Q: What does DFT (r2SCAN) give for the (10-1) surface of Pd9Te4 in P21/c?
A: The E$_{vac}$ − E$_{F}$ is 4.8 eV.

Q: What does DFT (r2SCAN) give for RbNbO$_{8}$P$_{2}$ in P2$_{1}$/c?
A: The enthalpy of formation is -2.6 eV per atom.

Task: estimate the DFT (r2SCAN) result for In$_{4}$SbS$_{8}$ in Cm.
Answer: B$_{0}$ 24 GPa

Q: What does r2SCAN+rVV10 give for the SiSe (101) surface in Pnma?
A: The γ$_{surf}$ is 0.1 J/m2.

Task: estimate the Boltzmann equation in r2SCAN, with Sn's mass set to 50.9 result for VSnO$_{4}$ in I4$_{1}$md (temperature: 300, mass of: Sn, mass: 50.9).
Answer: r²SCAN BTE mode-averaged phonon linewidth normalized by frequency at 300 K with mass substitution on one element 8.17 %

Task: estimate the r2SCAN+rVV10 result for WSeS in P$\bar{3}$m1.
Answer: B$_{0}$ 56 GPa

Task: estimate the r2SCAN+rVV10 result for AuPrTe$_{2}$ in Pbcm.
Answer: volume 29 Å³/atom

Q: What does r2SCANh give for Bi$_{2}$Te$_{4}$O$_{11}$ in C2/c?
A: The optical dielectric constant is 4.79, the lowest zone-center optical phonon frequency is 27 cm-1 and the frequency of the highest optical mode at the Γ point (LO–TO splitting included) is 804 cm-1.

Task: estimate the DFT (r2SCAN) result for the Zn$_{2}$SrLi$_{2}$Si$_{2}$ (01$\bar{1}$5) surface in R$\bar{3}$m.
Answer: γ$_{surf}$ 0.7 J/m2

Task: estimate the hybrid DFT (HSE06) result for Mg$_{2}$AgLaF$_{8}$ in I4/mmm.
Answer: calculated smallest direct gap 5.18 eV

Q: What does phonons at Γ and the response to a field (r2SCAN+rVV10) give for tetragonal InTlSe$_{2}$?
A: The ε$_{s}$ (AMSET input) is 29.1 and the effective energy of the polar optical phonons is 12 meV.

Q: What does hybrid DFT (HSE06) give for AuLaO$_{3}$ in Pbcm?
A: The HSE06 lattice thermal conductivity in the a direction at 300 K from the phonon BTE is 5.49 W m⁻¹ K⁻¹, the lattice thermal conductivity κ$_{b}$ at 300 K from HSE06 BTE calculations is 5.85 W m⁻¹ K⁻¹, the lattice thermal cond. κ$_{latt}$ ∥ c (T = 300 K, HSE06, Boltzmann eq.) is 10.24 W m⁻¹ K⁻¹, the MFP below which phonons contribute 50% of κ$_{lat}$ at 300 K (HSE06, BTE) is 55.1 nm, the directionally averaged lattice thermal conductivity κ$_{L}$ of the isotopically pure crystal at 300 K from the HSE06 phonon BTE is 7.20 W m⁻¹ K⁻¹ and the τ$_{4ph}$⁻¹/τ$_{tot}$⁻¹ for heat-carrying phonons at T = 300 K (HSE06, Boltzmann equation) is 4.1 %.

Q: What does Boltzmann equation in r2SCAN+D4 give for ikunolite (Bi$_{4}$S$_{3}$) in R$\bar{3}$m (remark: without scattering by electrons; metallic, and in good metals electrons carry most of the heat; the lattice part leaves out scattering by electrons, so may be too high)?
A: The lattice thermal conductivity (κ$_{xx}$ + κ$_{yy}$ + κ$_{zz}$)/3 at 300 K (r2SCAN, BTE) is 1.48 W m⁻¹ K⁻¹.

Q: What does r2SCAN+rVV10 give for CuLa$_{3}$Cl$_{3}$ in Pm$\bar{3}$m?
A: The shear elastic modulus is 23 GPa and the modulus of elasticity in tension is 60 GPa.

Task: estimate the r2SCAN with independent particles and HSE06's gap result for GaSiO$_{3}$ in P1 (gap: HSE06, wavelength: 248, thickness: 500).
Answer: spread in the absorption edge across light polarizations 0.92 eV, absorption coefficient at 248 nm 14.43 per μm, photovoltaic efficiency limit for an absorber thickness of 500 nm 0.0 %, high-frequency dielectric constant ε$_{∞}$ in the independent-particle approximation 2.98 and constringence 32.3

Q: What does DFT (r2SCAN) give for ZnPt$_{2}$Ba$_{6}$ in P$\bar{3}$1m?
A: The volume is 47 Å³/atom.

Q: What does DFT (r2SCAN) give for gurimite (V$_{2}$Ba$_{3}$O$_{8}$)?
A: The ω$_{max}$(Γ) without LO-TO splitting is 871 cm-1, the position of the strongest Raman peak between 700 and 1400 cm⁻¹ is 861 cm-1, the scattering efficiency S of the strongest band at Raman shifts from 700 to 1400 cm⁻¹ is 221.5 10⁻⁹ per cm and steradian, the peak area of the strongest Raman mode in the 700–1400 cm⁻¹ region normalized to the area of the entire spectrum is 33 % and the combined scattering efficiency of all Raman peaks from 700 to 1400 cm⁻¹ (longitudinal optical phonons omitted) is 267.3 10⁻⁹ per cm and steradian.

Task: estimate the r2SCAN+rVV10 result for IrGeAs in P2$_{1}$/c.
Answer: volume 17 Å³/atom

Q: What does HSE06+D3 give for ordered CdSe$_{0.5}$S$_{0.5}$ in R3m?
A: The volume is 26 Å³/atom.

Q: What does DFT (r2SCAN) give for SnIn$_{3}$RhBa in Pmma?
A: The volume is 26 Å³/atom.

Task: estimate the spin-polarised G0W0@HSE06 result for V$_{3}$CaO$_{5}$ in Cmcm (start: HSE06).
Answer: onset of empty d states above E$_{C}$ in HSE06-based G0W0 0.00 eV

Task: estimate the DFT (r2SCAN) result for Y$_{3}$Se$_{3}$S in I4$_{1}$32.
Answer: shear elastic modulus 35 GPa and modulus of elasticity in tension 88 GPa

Task: estimate the DFT (r2SCAN) result for the Sn$_{5}$Cu$_{3}$Ba$_{2}$ (101) surface in Ibam.
Answer: E$_{vac}$ − E$_{F}$ 3.6 eV

Q: What does DD-r2SCANH give for xenotime-type DyAsO$_{4}$ (remark: 4f levels left out)?
A: The E$_{g}$^dir − E$_{g}$ (DD-r2SCANH) is 0.00 eV.